Simulation summary

According to r2SCAN, monoclinic Ba2Cu(PO4)2 (C2/m) has a closest P–O contact distance of 1.52 Å, a closest Cu–O contact distance of 1.94 Å and a closest Ba–O contact distance of 2.63 Å.
At the r2SCAN+rVV10 level, monoclinic Th6Sb3AsP2 (C2/m) shows a closest Th–P contact distance of 2.91 Å, a closest Th–As contact distance of 2.98 Å and a closest Th–Sb contact distance of 3.16 Å.
According to r2SCAN+rVV10, AuIn4S3 (Pmmn) has a closest In–S contact distance of 2.55 Å and a closest Au–In contact distance of 2.65 Å.
At the r2SCAN level, orthorhombic Cs(HF)(H2PO4) (Pbca) shows a closest H–O contact distance of 1.01 Å, a closest H–F contact distance of 1.03 Å, a closest P–O contact distance of 1.51 Å and a closest Cs–F contact distance of 3.02 Å.
At the r2SCAN level, monoclinic Ca3Ga2Sn2 (C2/m) shows a shortest Ga–Ga bond length of 2.51 Å, a closest Ga–Sn contact distance of 2.68 Å and a closest Ca–Ga contact distance of 3.07 Å.
At the r2SCAN+rVV10 level, C14H14Br2N6O (P-1) shows a closest H–O contact distance of 0.98 Å, a closest H–N contact distance of 1.03 Å, a closest C–H contact distance of 1.08 Å, a closest C–N contact distance of 1.32 Å, a shortest C–C bond length of 1.38 Å and a closest C–Br contact distance of 1.89 Å.
According to r2SCAN, orthorhombic KVO(SO4)2 (P2_12_12_1) has a closest S–O contact distance of 1.43 Å, a closest V–O contact distance of 1.55 Å and a closest K–O contact distance of 2.64 Å.
At the r2SCAN level, Ca3NpHf2N6 (C2/m) shows a closest Hf–N contact distance of 2.22 Å, a closest Np–N contact distance of 2.34 Å and a closest Ca–N contact distance of 2.42 Å.
At the r2SCAN level, monoclinic RaCl2·2H2O (P2_1/c) shows a closest O–H contact distance of 0.97 Å, a closest H–Cl contact distance of 2.15 Å and a closest Ra–O contact distance of 2.92 Å.
At the r2SCAN level, Li3CuTe2 (Ibam) shows a closest Cu–Te contact distance of 2.70 Å and a closest Li–Te contact distance of 2.74 Å.
According to r2SCAN, hexagonal Hf3Zr3AuSb2 (P-62m) has a closest Hf–Au contact distance of 2.72 Å, a closest Hf–Sb contact distance of 2.95 Å and a closest Zr–Sb contact distance of 3.02 Å.
According to r2SCAN, tetragonal LaRh2Al2 (I4/mmm) has a closest Rh–Al contact distance of 2.45 Å and a closest La–Rh contact distance of 3.26 Å.
At the r2SCAN+rVV10 level, orthorhombic BaSeS (Cccm) shows a closest Se–S contact distance of 2.49 Å and a closest Ba–S contact distance of 3.16 Å.
At the r2SCAN level, orthorhombic AcMg2Pt (Cmcm) shows a closest Mg–Pt contact distance of 2.80 Å and a closest Ac–Pt contact distance of 3.10 Å.
According to r2SCAN, tetragonal SrCu2Al9 (I4_1/amd) has a closest Cu–Al contact distance of 2.59 Å and a closest Sr–Al contact distance of 3.37 Å.
At the r2SCAN level, orthorhombic La2Cu3Ga (Imm2) shows a shortest Cu–Cu bond length of 2.43 Å, a closest Cu–Ga contact distance of 2.44 Å and a closest La–Cu contact distance of 3.15 Å.